DFT results

compound; symmetry; theory; remark; highest optical phonon frequency at Γ [cm⁻¹]
SrIn2P2; R-3m, no. 166; PET-OMAD-S (machine-learned potential); without LO-TO splitting; 281
MnNi2Cu; I4/mmm; PBEsol; without LO-TO splitting; 281